At the r²SCAN level, a neutral Y-on-Bi antisite in YGeBi (Cmcm) (30-atom cell, from the pure elements) (remark: doubtful) shows a defect formation energy of -0.17 eV.